Simulation summary

According to harmonic transition-state theory on optB88-vdW//rev-vdW-DF2, the reaction SiCl2OCH(CH2N(CH3)2)(CH3)* → dmap* + SiCl2* on Ni/Si-terminated NiSi(010) (axes b < a < c) (dmap: 1-dimethylamino-2-propoxide) (remark: the same calculation in rev-vdW-DF2 missed its lab check on barriers) has a log10 of the reverse reaction rate per site in s⁻¹ at unit coverages and 300 °C of 6.0.
At the harmonic transition-state theory on RPBE//rev-vdW-DF2 level, the reaction HBr* + O* → OH* + Br* on Si-terminated hexagonal MoSi2(10-11) (remark: the surface itself rearranges) shows a log10 of the reverse reaction rate per site in s⁻¹ at unit coverages and 300 °C of 4.1.